Simulation summary

With ωB97M-V/SMD//B3LYP-D4, we obtain for the intermediate in the aqueous cleavage of the Ge-H bond of GeH(SiH3)F-H (a cluster model of SiGe) by F⁻ (3 further explicit waters, etchant at 1 mol/L, associative path; at this point: adduct) a Wiberg bond order between the central Ge and the leaving H of 0.94, a net atomic charge of the germanium centre from intrinsic atomic orbitals of 0.66 e, a leaving-hydrogen IAO charge of -0.10 e and a Wiberg bond order (WBO) of the new germanium–oxygen bond of 0.48. Calculations on the second transition state in the aqueous oxidation of the Ge-H bond of Ge(GeH3)2F-H (a cluster model of germanium) by peracetic acid (3 further explicit waters, etchant at 1 mol/L, multistep oxidation; at this point: Ge-O forms, H-O forms, Ge-H breaks, Ge-O breaks and O-O breaks) with ωB97M-V/SMD//B3LYP-D4 (remark: probably too high, as this functional overestimates saddles with a long O-O bond) yield a Wiberg bond order between the central Ge and the leaving H of 0.67, a net atomic charge of the germanium centre from intrinsic atomic orbitals of 0.63 e, a leaving-hydrogen IAO charge of 0.00 e and a Wiberg bond index (WBI) for the incipient Ge–O bond of 0.10. Calculations on the transition state in the aqueous cleavage of the Ge-H bond of GeH(GeH3)2-H (a cluster model of germanium) by water (helped by F⁻) (3 further explicit waters, etchant at 1 mol/L, direct path with no adduct; at this point: Ge-O forms, Ge-H breaks and H transfer) with ωB97M-V/SMD//B3LYP-D4 yield a Wiberg bond order between the central Ge and the leaving H of 0.34, a net atomic charge of the germanium centre from intrinsic atomic orbitals of 0.42 e, a leaving-hydrogen IAO charge of -0.30 e and a Wiberg bond index (WBI) for the incipient Ge–O bond of 0.46. Calculations on the transition state in the aqueous cleavage of the Ge-H bond of GeH(SiH3)2-H (a cluster model of SiGe) by HF2⁻ (3 further explicit waters, etchant at 1 mol/L, direct path with no adduct; at this point: 2 Ge-F bonds form, Ge-H breaks and H transfer) with ωB97M-V/SMD//B3LYP-D4 yield a Wiberg bond order between the central Ge and the leaving H of 0.34, a net atomic charge of the germanium centre from intrinsic atomic orbitals of 0.36 e and a leaving-hydrogen IAO charge of -0.24 e. With ωB97M-V/SMD//B3LYP-D4, we obtain for the intermediate in the aqueous oxidation of the Ge-H bond of GeH(SiH3)F-H (a cluster model of SiGe) by peracetic acid (3 further explicit waters, etchant at 1 mol/L, multistep oxidation; at this point: adduct) a Wiberg bond order between the central Ge and the leaving H of 0.94, a net atomic charge of the germanium centre from intrinsic atomic orbitals of 0.68 e, a leaving-hydrogen IAO charge of -0.10 e and a Wiberg bond order (WBO) of the new germanium–oxygen bond of 0.22. Calculations on the second transition state in the aqueous cleavage of the Ge-H bond of Ge(SiH3)2F-H (a cluster model of SiGe) by OH⁻ (3 further explicit waters, etchant at 1 mol/L, associative path; at this point: Ge-H breaks and 2 H transfers) with ωB97M-V/SMD//B3LYP-D4 yield a Wiberg bond order between the central Ge and the leaving H of 0.19, a net atomic charge of the germanium centre from intrinsic atomic orbitals of 0.83 e and a leaving-hydrogen IAO charge of -0.29 e. Calculations on the transition state in the aqueous oxidation of the Ge-H bond of GeH(SiH3)2-H (a cluster model of SiGe) by H2O2 (3 further explicit waters, etchant at 1 mol/L, one-step oxidation; at this point: Ge-O forms, H-O forms, Ge-H breaks, O-O breaks and 4 H transfers) with ωB97M-V/SMD//B3LYP-D4 (remark: probably too high, as this functional overestimates saddles with a long O-O bond) yield a Wiberg bond order between the central Ge and the leaving H of 0.59, a net atomic charge of the germanium centre from intrinsic atomic orbitals of 0.11 e, a leaving-hydrogen IAO charge of 0.06 e and a Wiberg bond index (WBI) for the incipient Ge–O bond of 0.13. With ωB97M-V/SMD//B3LYP-D4, we obtain for the second transition state in the aqueous cleavage of the Ge-H bond of Ge(SiH3)F2-H (a cluster model of SiGe) by HF (3 further explicit waters, etchant at 1 mol/L, associative path; at this point: Ge-H breaks and H transfer) a Wiberg bond order between the central Ge and the leaving H of 0.31, a net atomic charge of the germanium centre from intrinsic atomic orbitals of 1.36 e and a leaving-hydrogen IAO charge of -0.24 e. Calculations on the intermediate in the aqueous cleavage of the Ge-H bond of Ge(SiH3)F2-H (a cluster model of SiGe) by F⁻ (3 further explicit waters, etchant at 1 mol/L, associative path; at this point: adduct) with ωB97M-V/SMD//B3LYP-D4 yield a Wiberg bond order between the central Ge and the leaving H of 0.90, a net atomic charge of the germanium centre from intrinsic atomic orbitals of 1.12 e and a leaving-hydrogen IAO charge of -0.12 e. Calculations on the intermediate in the aqueous oxidation of the Ge-H bond of Ge(GeH3)2F-H (a cluster model of germanium) by HO2⁻ (3 further explicit waters, etchant at 1 mol/L, multistep oxidation; at this point: adduct) with ωB97M-V/SMD//B3LYP-D4 yield a Wiberg bond order between the central Ge and the leaving H of 0.92, a net atomic charge of the germanium centre from intrinsic atomic orbitals of 0.59 e, a leaving-hydrogen IAO charge of -0.10 e and a Wiberg bond order (WBO) of the new germanium–oxygen bond of 0.45. Calculations on the second transition state in the aqueous cleavage of the Ge-H bond of GeH(SiH3)(OH)-H (a cluster model of SiGe) by HF (3 further explicit waters, etchant at 1 mol/L, associative path; at this point: Ge-H breaks and 4 H transfers) with ωB97M-V/SMD//B3LYP-D4 yield a Wiberg bond order between the central Ge and the leaving H of 0.43, a net atomic charge of the germanium centre from intrinsic atomic orbitals of 0.90 e and a leaving-hydrogen IAO charge of -0.28 e. With ωB97M-V/SMD//B3LYP-D4, we obtain for the first transition state in the aqueous oxidation of the Ge-H bond of Ge(SiH3)F2-H (a cluster model of SiGe) by H2O2 (3 further explicit waters, etchant at 1 mol/L, multistep oxidation; at this point: Ge-O forms and H transfer) a Wiberg bond order between the central Ge and the leaving H of 0.91, a net atomic charge of the germanium centre from intrinsic atomic orbitals of 1.09 e, a leaving-hydrogen IAO charge of -0.10 e and a Wiberg bond index (WBI) for the incipient Ge–O bond of 0.35.